Computed values

According to LAK ΔSCF on r2SCAN geometries, a Zn atom (neighbours O at 1.98, 1.98, 2.02 and 2.05 Å; nearest metal Ga at 2.98 Å; 2.67 Å from the defect) at an O vacancy (charge +2; the missing O was bonded to 1 In, 1 Ga and 1 Zn; nearest metals Ga at 2.3 Å, In at 2.5 Å, Zn at 2.7 Å, Ga at 2.7 Å and Ga at 3.2 Å) in glassy InGaZnO₄ (remark: not checked against measurements; a learned potential made the glass; without the cell's charged background, about 0.2 eV higher per unit of positive charge) has a ΔBE(Zn 2p) relative to the Zn mean in the defect-free film of 0.62 eV.